Compound & Case & Method & Remark & Minimum O(molecule)–C(inhibitor) distance [Å] & z-position of the precursor Mo relative to the top heavy atom of the undisturbed layer [Å] & q$_{Bader}$ of the adsorbed molecule [e] \\
\hline
amorphous SiO$_2$ with 4.1 OH per 100 Å² of surface & Mo(CO)6 adsorbed on a full inhibitor layer of acetic acid (bound by AcOH + OH* → C2H3O2* + H2O; 3.4 per nm²), 1.45 nm² cell & r²SCAN+rVV10 & one patch of a glass that a learned potential made; the slab has a lower form & 2.81 & 0.3 & -0.01 \\